tetragonal PtCo2Ni [P4/mmm], in the unit cell of FeCo2Ni; SCAN; electronic density of states near the Fermi level (within about 0.2 eV) 0.708 states/eV per atom; average band velocity magnitude at EF 4.243 10⁵ m/s; electron spin polarization in an energy window around EF -55.85 %; largest atomic spin magnetic moment 2.014 μ_B
trigonal HgMg2Te3 [P3m1]; PET-OMat-S (machine-learned potential) (remark: without LO-TO splitting); highest-frequency Γ mode without LO–TO splitting 258 cm⁻¹
monoclinic ZrW2Mo [P2/m], shear strain of +3% between the [001] and [010] directions; DFT-PBE; electronic density of states near the Fermi level (within about 0.2 eV) 0.794 states/eV per atom; average band velocity magnitude at EF 4.874 10⁵ m/s; strain energy 3.719 meV per atom; σ_shear 2.289 GPa
orthorhombic ordered Ge0.5Si0.5O2 [Cmmm]; BLYP (remark: without LO-TO splitting); highest-frequency Γ mode without LO–TO splitting 817 cm⁻¹
rhombohedral ordered W0.25Mo0.75 [R-3m]; DFT-PBEsol; V/N 15 Å³/atom
tetragonal ordered Sn0.5Ge0.25Si0.25 [P-4m2], uniaxial [110] strain of +1%; DFT-r2SCAN; strain energy 0.601 meV per atom; uniaxial tensile stress (negative in compression) 0.754 GPa
rhombohedral ordered Ga0.75In0.25Sb [R3m]; MACE-MPA-0 (machine-learned potential); elastic stiffness constant C44 19.78 GPa
α-NiS [P63/mmc], started as P63mc; DFT-PBE; density ρ 5.630 g/cm3; mean NN distance 2.378 Å; length of lattice vector a 3.452 Å; c-axis lattice parameter 5.189 Å; shortest Ni–X distance (X any atom) 2.378 Å; vs observed: density 5.5 g/cm³ (NiAs type), a = 3.443, c = 5.362 Å (β, NiAs type, quenched from 600 °C, X-ray powder diffraction)
CsCl-type CsBr [Pm-3m]; DFT-PBE; calculated direct gap Eg,dir 4.251 eV; vs observed: band gap 7.18 eV
monoclinic ordered Ta0.6Nb0.4C [C2/m], -2.4% (001) biaxial strain; DFT-PBE; distance from carbon to the furthest atom in its first coordination sphere 2.265 Å; (001) out-of-plane strain 1.391 %
cubic K2SrNiN6O12 [Fm-3]; DFT-r2SCAN; largest atomic spin magnetic moment 1.477 μ_B
B2 AgMg [Pm-3m]; MACE-MPA-0 (machine-learned potential); bulk modulus 58 GPa; vs observed: bulk modulus 66.2 GPa (beta', single crystal, 250 K, from single-crystal elastic constants)
WMoN2 [P3m1], P3m1 order with 6% unlike pairs; rev-vdW-DF2; E_form -0.5 eV per atom
rhombohedral Mo3IrO8 [R-3]; DFT (LDA); magnetic moment per atom 0.3 μB per atom
orthorhombic ordered Ge0.25Si0.75 [Pmm2], pressure: 1 GPa; GFN1-xTB (tight binding); V/N 22 Å³/atom
hexagonal Ca2PBr [P-6m2]; HSE06@PBE; calculated direct gap Eg,dir 2.194 eV